According to r²SCAN, antimony incorporated on the silicon sublattice (Sb_{Si}) in La4SiAs2Se [P2/m, no. 10] (substitution level 1/4) has a unit-cell parameter a of 7.616 Å, a b of 4.396 Å, a lattice parameter c of 7.611 Å, a mean distance between the dopant and its 6 nearest neighbours of 3.193 Å and a change in cell volume per atom of 1.054 %.

At the r²SCAN level, Pt2HfMgSb2 [Fdd2, no. 43] shows a unit-cell parameter a of 8.953 Å, a b of 8.953 Å and a lattice parameter c of 12.71 Å.

At the r²SCAN level, Al7GaAs4Sb4 [R3, no. 146] shows a unit-cell parameter a of 10.28 Å and a lattice parameter c of 12.60 Å.

According to r²SCAN, silicon incorporated on the carbon sublattice (Si_{C}) in AlHf3CN [P-3m1, no. 164] (substitution level 1/8) has a unit-cell parameter a of 3.265 Å, a lattice parameter c of 19.54 Å, a mean distance between the dopant and its 6 nearest neighbours of 2.435 Å and a change in cell volume per atom of 1.919 %.

At the r²SCAN level, cadmium incorporated on the aluminum sublattice (Cd_{Al}) (3-fold site) in Al2Hf2Si2C5 [R3m, no. 160] (substitution level 1/8) shows a unit-cell parameter a of 3.284 Å, a lattice parameter c of 40.61 Å, a mean distance between the dopant and its 3 nearest neighbours of 2.047 Å and a change in cell volume per atom of 1.857 %.

At the r²SCAN level, Cu2AgPt [R-3m, no. 166] shows a unit-cell parameter a of 2.736 Å, a lattice parameter c of 51.96 Å, a density of 12.72 g/cc, a mean NN distance of 2.669 Å and a minimum interatomic distance of 2.640 Å.

At the r²SCAN level, Pt substituting for Pd (site 1 of 3) in Sr2Pd4InAs3 [C222] (1 in 12) shows a unit-cell parameter a of 6.207 Å, a b of 6.207 Å, a lattice parameter c of 10.69 Å, a mean distance between the dopant and its 4 nearest neighbours of 2.546 Å and a change in cell volume per atom of 0.040 %.

According to r²SCAN, lanthanum incorporated on the scandium sublattice (La_{Sc}) (12-fold site) in Sc3AsTe [P21/m, no. 11] (substitution level 1/18) has a unit-cell parameter a of 6.489 Å, a b of 4.007 Å, a lattice parameter c of 8.969 Å, a mean distance between the dopant and its 12 nearest neighbours of 3.398 Å and a change in cell volume per atom of 2.507 %.

At the r²SCAN level, rhodium incorporated on the palladium sublattice (Rh_{Pd}) in InPd3 [Pm-3m, no. 221] (substitution level 1/24) shows a unit-cell parameter a of 3.996 Å, a mean distance between the dopant and its 12 nearest neighbours of 2.816 Å and a change in cell volume per atom of -0.233 %.

According to r²SCAN, germanium incorporated on the silicon sublattice (Ge_{Si}) in barium thiosilicate (Ba2SiS4) [Ama2, no. 40] (substitution level 1/4) has a unit-cell parameter a of 10.18 Å, a b of 10.67 Å, a lattice parameter c of 7.426 Å, a mean distance between the dopant and its 4 nearest neighbours of 2.228 Å and a change in cell volume per atom of 0.578 %.

At the r²SCAN level, Pd5YCaSi2 [P4/mmm, no. 123] shows a unit-cell parameter a of 4.165 Å and a lattice parameter c of 8.863 Å.

According to r2SCAN+D3(BJ), Pb substituting for Sb (site 3 of 4) in Bi2Sb4Se4Te5 [P1] (1 in 8) has a unit-cell parameter a of 4.197 Å, a b of 10.38 Å, a lattice parameter c of 11.17 Å, a mean distance between the dopant and its 6 nearest neighbours of 3.125 Å and a change in cell volume per atom of -0.142 %.